Simulation summary

## CaMg3O4 (Pm-3m)
DFT-LDA results
remark: doubtful: it includes the strain energy of another functional's geometry
alloy formation enthalpy from the Fm3̄m parent compounds CaO and MgO: 138.9 meV/atom